Formula  Symmetry  Case  Functional  Remark  Result  lab value
fcc lanthanum trihydride  -  (110) face, 5.9 Å thin film  PBE  -  calculated band gap 1.1 eV  bulk LaH3 (Fm-3m): optical gap 1.87 eV
SbAsO5  C2/c  -  SevenNet-l3i5 (machine-learned potential)  -  formation enthalpy -1.2 eV atom⁻¹  -
MgP2TiS6  C2  sheet, 1 layer  r2SCAN  not the ground state  ionization energy 4.7 eV  -
boron nitride  P-6m2, hexagonal  atomically thin sheet, N = 3 layers  HSE06@PBE  -  ionization energy 6.6 eV  -
Ge2Si5C  I-4  As substituting for Si (next to 4 Si), 1 in 20  r2SCAN  doubtful  energy of substitution 0.2 eV  -
niobium monocarbide  F-43m, cubic  -  PBEsol  -  formation enthalpy 0.0 eV atom⁻¹  NbC (Fm-3m): formation enthalpy -140.7 kJ/mol (298 K)
titanium monosilicide  Cmmm, orthorhombic  (010) face, 12.4 Å thin film  LDA  -  DOS within ~0.2 eV of E_F 0.683 states/eV per atom  -
Sb2SSeI2  Pmn2_1, orthorhombic  -  PBE+D3(BJ)  -  lattice parameter along the a axis 4.082 Å; unit-cell edge length b 8.550 Å; c-axis lattice parameter 10.25 Å  -
Al6As2PSb3  P31m  -  PBE  doubtful: the gap is so narrow that the bands may be inverted  hole effective mass (harmonic mean over directions) 0.226 m0  -
Ti2TaWN2  P4mm, tetragonal  (110) face, 8.6 Å thin film  PBE  -  WF 3.6 eV  -
MgZnSi2N4  Pc  -  HSE06  doubtful: it includes the strain energy of another functional's geometry  enthalpy of mixing ΔH_mix from the Pna21 end members MgSiN2 and ZnSiN2 -3.762 meV/atom  -
Hf3ZrCN  Amm2, orthorhombic  (010) face, 7.5 Å thin film  r2SCAN  -  DOS within ~0.2 eV of E_F 0.725 states/eV per atom  -
Sb2Te3  R-3m  neutral Sb vacancy, 35-atom cell  PBEsol+D3  -  calculated largest gap near E_F 0.214 eV; calculated highest occupied to lowest unoccupied eigenvalue gap 0.000 eV  undoped Sb2Te3 (tetradymite, R-3m): band gap 0.3 eV (298 K)
Si3Ge2C7  Cm, monoclinic  -  r2SCAN  -  average distance d_avg from Si to the 3 nearest atoms 2.059 Å; average distance d_avg from Ge to the 3 nearest atoms 2.088 Å  -
TiSnSe4  P2/m, monoclinic  atomically thin sheet, N = 2 layers  PBE  -  calculated band gap 0.0 eV  -
Al4AsP3  P-43m, cubic  -  PW91+SOC  -  electron effective mass m* 0.30 m0  -
GeSi3C3Sn  P3m1, trigonal  neutral Sn on the Ge site (Sn_Ge), supercell size: 32 atoms  RPBE  -  DOS within ~0.4 eV of E_F 0.148 states/eV per atom  -
Ga3AlSb2As2  Pm, monoclinic  -  PBEsol  doubtful: the gap is so narrow that the bands may be inverted  hole effective mass (harmonic mean over directions) 0.266 m0  -
6H-ZnS  P63mc  (10-10) surface, 10.9 Å film  HSE06@PBE  -  EA 3.7 eV  ZnS (phase not stated): electron affinity 3.9 eV (300 K)
TaWS4  P-6m2, hexagonal  neutral interstitial F atom (F_i), 24-atom cell, μ_i = μ_i(pure element)  WC  doubtful: it includes the strain energy of another functional's geometry  defect formation enthalpy ΔH_f -0.7 eV  -
WMoTe4  P-6m2, hexagonal  -1.6% biaxial strain in the (0001) plane  rev-vdW-DF2  -  lattice parameter along the a axis 3.478 Å; c-axis lattice parameter 14.20 Å  -
GaSe  P-6m2  sheet, 4 layers  r2SCAN+D3(BJ)  -  EA 3.8 eV  GaSe (phase not stated): electron affinity 3.35 eV
Ti5C2N3  C2/m, monoclinic  B on the N site (B_N) (site 1 of 2), 16.7% B doping  r2SCAN  -  DOS within ~0.4 eV of E_F 0.289 states/eV per atom  -
AlGaAs2  Cm, monoclinic  (010) face, 17.9 Å thin film  HSE06@PBE  -  calculated band gap 1.9 eV  -
half-Heusler CePdBi  -  -  PBE  -  mean atomic volume 27 A^3/atom  -
NbSiC2  Cm  under +1.2% of biaxial strain in the (11-20) plane (on the ordered crystal's own axes)  r2SCAN  -  DOS within ~0.4 eV of E_F 0.267 states/eV per atom  -
PdPtTe4O10  P-1, triclinic  -  rVV10  -  mean atomic volume 15 A^3/atom  -
L12 ScPt3  -  Li on the Pt site (Li_Pt), 16.7% Li doping  PBEsol  doubtful  DOS within ~0.4 eV of E_F 0.317 states/eV per atom  -
1T-titanium diselenide  -  neutral Ti vacancy (V_Ti), supercell size: 27 atoms  PBE+D3(BJ)  -  mean outward displacement of first-shell atoms from the defect site 0.004 Å; maximum host-atom displacement 0.039 Å  -
C49-titanium disilicide  -  neutral interstitial B atom (B_i), 30-atom host supercell, Si-rich regime  PET-OMat-S (machine-learned potential)  -  defect formation enthalpy ΔH_f 2.0 eV  -
CdZnCl4  C2/m, monoclinic  atomically thin sheet, N = 2 layers  HSE06@PBE  -  EA 3.6 eV  -
Nb2S5  C2, monoclinic  (100) face, 19.5 Å thin film  PBE  -  ionization energy 6.3 eV  -